Computed values

Q: What does PBEsol+D3 give for anti-Ruddlesden–Popper Ba4As2O?
A: The hole mass (harmonic mean over directions) is 0.261 m_e.

Q: What does r2SCAN give for NaBiHfTiO6 (No. 216) (remark: doubtful)?
A: The hole mass (harmonic mean over directions) is 1.598 m_e.

Q: What does RPBE give for SrZrO3 (No. 194)?
A: The hole mass (harmonic mean over directions) is 1.624 m_e.

Task: estimate the mBJ result for Mg2GeSiN4 (No. 7).
Answer: hole mass (harmonic mean over directions) 1.998 m_e